Sc3OsC4 (Immm) by DFT-r2SCAN (remark: not checked against measurements; the lattice has imaginary phonons at 295 K in one or more functionals) -> share of the Fermi surface area (open sheets) 95 %, share of the Fermi surface area (closed hole pockets) 5 %